| Crystal | Symmetry | Case | Functional | Remark | Result |
|---|---|---|---|---|---|
| CdSnZn2Te4 | C2/m, No. 12 | - | MACE-MPA-0 (machine-learned potential) | - | VRH shear modulus G 15.89 GPa; VRH-averaged elastic modulus E 42.70 GPa; Poisson's ratio (Hill) 0.343; longitudinal wave speed c_L in a polycrystal 3.159 km s⁻¹; aggregate shear-wave velocity V_S 1.543 km s⁻¹; Debye characteristic temperature from elastic data 171.8 K |
| UAsS | P4/nmm, No. 129 | - | DFT-r2SCAN | doubtful | VRH shear modulus G 56.98 GPa; VRH-averaged elastic modulus E 140.1 GPa; C11 160.3 GPa; C12 74.09 GPa; C13 40.70 GPa; C33 149.7 GPa |
| CaMgCd2Al2 | P-3m1, No. 164 | - | SevenNet-0 (machine-learned potential) | - | VRH shear modulus G 16.99 GPa; VRH-averaged elastic modulus E 45.52 GPa; C11 91.76 GPa; C12 49.16 GPa; C13 31.35 GPa; C33 49.70 GPa |
| ScMo2AlIn3 | Cm, No. 8 | - | PET-OMat-S (machine-learned potential) | - | VRH shear modulus G 59.12 GPa; VRH-averaged elastic modulus E 151.0 GPa; max. Γ phonon freq. (computed cell) 304.0 cm⁻¹; energy relative to the Fmm2 ordering 4.036 meV atom⁻¹; Poisson's ratio (Hill) 0.277; longitudinal wave speed c_L in a polycrystal 5.093 km s⁻¹ |
| AgTlSiSe4 | I-4, No. 82 | - | DFT-r2SCAN | - | VRH shear modulus G 16.68 GPa; VRH-averaged elastic modulus E 42.48 GPa; C11 46.82 GPa; C12 24.31 GPa; C13 24.08 GPa |
| TaCoNi2Si5 | Imm2 | - | PET-OMat-S (machine-learned potential) | - | VRH shear modulus G 54.34 GPa; VRH-averaged elastic modulus E 146.2 GPa; Poisson's ratio (Hill) 0.345; longitudinal wave speed c_L in a polycrystal 5.902 km s⁻¹; aggregate shear-wave velocity V_S 2.867 km s⁻¹; Debye characteristic temperature from elastic data 399.0 K |
| BaSrSe2O8 | P-3m1 | on the lattice of BaSrS2O8 | DFT-r2SCAN | - | VRH shear modulus G 18.14 GPa; VRH-averaged elastic modulus E 50.52 GPa; C11 109.0 GPa; C12 69.28 GPa; C13 58.81 GPa |
| silicon phosphide (SiP) | R3m, No. 160 | - | rVV10 | - | VRH shear modulus G 28.94 GPa; VRH-averaged elastic modulus E 70.81 GPa; C11 169.4 GPa; C12 33.93 GPa; C13 11.40 GPa |
| MgGe2O5 | Cmcm | - | rigid-ion Morse (force field) | - | VRH shear modulus G 87.59 GPa; VRH-averaged elastic modulus E 226.4 GPa; Poisson's ratio (Hill) 0.292; longitudinal wave speed c_L in a polycrystal 7.874 km s⁻¹; aggregate shear-wave velocity V_S 4.266 km s⁻¹; Debye characteristic temperature from elastic data 641.9 K |
| TiAgB | P-3m1, No. 164 | - | MACE-MPA-0 (machine-learned potential) | - | VRH shear modulus G 62.40 GPa; VRH-averaged elastic modulus E 159.8 GPa; C11 274.6 GPa; C12 74.87 GPa; C13 69.06 GPa; C33 157.8 GPa |
| LaAu3As2 | C2/m, No. 12 | - | PET-OMAD-S (machine-learned potential) | - | VRH shear modulus G 22.26 GPa; VRH-averaged elastic modulus E 60.95 GPa; Poisson's ratio (Hill) 0.369; longitudinal wave speed c_L in a polycrystal 3.038 km s⁻¹; aggregate shear-wave velocity V_S 1.384 km s⁻¹; Debye characteristic temperature from elastic data 168.5 K |
| NdRh2Cd | Pmma | - | MACE-MPA-0 (machine-learned potential) | - | VRH shear modulus G 29.07 GPa; VRH-averaged elastic modulus E 76.25 GPa; Poisson's ratio (Hill) 0.311; longitudinal wave speed c_L in a polycrystal 3.433 km s⁻¹; aggregate shear-wave velocity V_S 1.797 km s⁻¹; Debye characteristic temperature from elastic data 215.8 K |
| V3Si5C8 | P3m1, No. 156 | - | MACE-MPA-0 (machine-learned potential) | - | VRH shear modulus G 86.94 GPa; VRH-averaged elastic modulus E 224.7 GPa; C11 330.2 GPa; C12 128.9 GPa; C13 107.1 GPa; C33 284.9 GPa |
| SmIrAl6 | P4/mmm, No. 123 | - | SevenNet-0 (machine-learned potential) | not the ground state | VRH shear modulus G 24.00 GPa; VRH-averaged elastic modulus E 66.35 GPa; C11 135.4 GPa; C12 67.67 GPa; C13 78.96 GPa; C33 124.0 GPa |
| CoAu2SnIn | P3m1, No. 156 | - | MACE-MPA-0 (machine-learned potential) | - | VRH shear modulus G 25.19 GPa; VRH-averaged elastic modulus E 68.41 GPa; C11 111.6 GPa; C12 69.16 GPa; C13 54.83 GPa; C33 141.0 GPa |
| In2AlP2As | Cm, No. 8 | at the lattice parameters of In2GaP2As | DFT-PBEsol | - | VRH shear modulus G 34.18 GPa; VRH-averaged elastic modulus E 88.09 GPa; Poisson's ratio (Hill) 0.289; longitudinal wave speed c_L in a polycrystal 5.072 km s⁻¹; aggregate shear-wave velocity V_S 2.765 km s⁻¹ |
| V2AlO6 | C2/m, No. 12 | - | SevenNet-l3i5 (machine-learned potential) | doubtful: it relaxed to a cell whose proportions differ from the given one's by over 8% | VRH shear modulus G 17.86 GPa; VRH-averaged elastic modulus E 42.99 GPa; Poisson's ratio (Hill) 0.204; longitudinal wave speed c_L in a polycrystal 3.974 km s⁻¹; aggregate shear-wave velocity V_S 2.424 km s⁻¹; Debye characteristic temperature from elastic data 333.5 K |
| ordered RaSrSi0.5Ge0.5 | P-4m2, No. 115 | - | DFT-r2SCAN | - | VRH shear modulus G 11.27 GPa; VRH-averaged elastic modulus E 29.23 GPa; C11 38.62 GPa; C12 24.80 GPa; C13 8.96 GPa |
| LiTiIrSi | F-43m, No. 216 | - | MACE-MPA-0 (machine-learned potential) | - | VRH shear modulus G 86.37 GPa; VRH-averaged elastic modulus E 227.3 GPa; C11 280.3 GPa; C12 168.6 GPa; C44 115.7 GPa; Poisson's ratio (Hill) 0.316 |
| HfMo2C2 | R-3m, No. 166 | - | MACE-MPA-0 (machine-learned potential) | - | VRH shear modulus G 105.6 GPa; VRH-averaged elastic modulus E 279.1 GPa; C11 454.5 GPa; C12 148.4 GPa; C13 173.6 GPa; C33 437.3 GPa |
| NiRhAl4 | P3m1, No. 156 | - | PET-OMat-S (machine-learned potential) | - | VRH shear modulus G 56.77 GPa; VRH-averaged elastic modulus E 146.7 GPa; C11 182.5 GPa; C12 78.05 GPa; C13 74.63 GPa; C33 245.0 GPa |
| Hf3S5Se | Cm | - | PET-MAD-S 1.6+D3(BJ) (machine-learned potential) | - | VRH shear modulus G 22.41 GPa; VRH-averaged elastic modulus E 54.97 GPa; Poisson's ratio (Hill) 0.227 |
| Pt3AgRu4 | P2/m, No. 10 | - | PET-OMat-S (machine-learned potential) | - | VRH shear modulus G 108.0 GPa; VRH-averaged elastic modulus E 280.7 GPa; Poisson's ratio (Hill) 0.299; longitudinal wave speed c_L in a polycrystal 4.965 km s⁻¹; aggregate shear-wave velocity V_S 2.658 km s⁻¹; Debye characteristic temperature from elastic data 359.2 K |
| Sn2CdS3 | Cmmm, No. 65 | Cmmm-ordered | MACE-MPA-0 (machine-learned potential) | - | VRH shear modulus G 19.72 GPa; VRH-averaged elastic modulus E 52.92 GPa; max. Γ phonon freq. (computed cell) 209.2 cm⁻¹; energy relative to the I4/mmm ordering 13.78 meV atom⁻¹; Poisson's ratio (Hill) 0.342; longitudinal wave speed c_L in a polycrystal 3.967 km s⁻¹ |